DFT results

Crystal; Symmetry; Functional; Remark; Mixing energy relative to SnSi3 and SnPb3 in the R3m structure [meV per atom]
rhombohedral Pb2 Si1 Sn1; R3m; PBEsol; doubtful: the cell and its end members may not have kept one structure; 139.4